Simulation summary

1. Cu10Au2In3Bi [Pmmm]: r2SCAN formation energy 0.08 eV per atom
2. Zn2SbFe3O8 [R-3m]: PBEsol formation energy -1.29 eV per atom
3. monoclinic Cu2Ag2Ni3 [#12]: PET-OMat-S (machine-learned potential) formation energy 0.17 eV per atom
4. Mn2Ir4GaAl [P4/mmm]: PBEsol formation energy -0.42 eV per atom
5. triclinic Al2AgCuTe4 [#1]: r2SCAN formation energy -0.38 eV per atom
6. BaZnO2 [P4/nmm]: MS2 (remark: doubtful: it includes the strain energy of another functional's geometry) formation energy -2.13 eV per atom
7. Na4Ga3Ge [Pmm2]: r2SCAN formation energy -0.08 eV per atom
8. tetragonal Pd2NpSi2 [#139]: rMS-RPBEl (remark: not the ground state) formation energy -0.50 eV per atom
9. Zr2Ru3CoSi2Ge [Amm2]: BEEF-vdW formation energy -0.59 eV per atom
10. orthorhombic HgAuCsS2 [#67]: PBEsol formation energy -0.55 eV per atom
11. monoclinic TaLaSrBaO6 [#8]: r2SCAN formation energy -3.41 eV per atom
12. orthorhombic PuGe [#62]: PBEsol formation energy -0.61 eV per atom
13. triclinic AlBrI2 [#2]: r2SCAN (remark: doubtful: it includes the strain energy of another functional's geometry) formation energy -1.10 eV per atom
14. orthorhombic PtCo4WNb2 [#47]: PBEsol formation energy -0.17 eV per atom
15. Sn2STe [P4/mmm]: MACE-MPA-0 (machine-learned potential) formation energy -0.29 eV per atom
16. trigonal AlIn5P3Sb3 [#156]: WC (remark: doubtful: it includes the strain energy of another functional's geometry) formation energy -0.12 eV per atom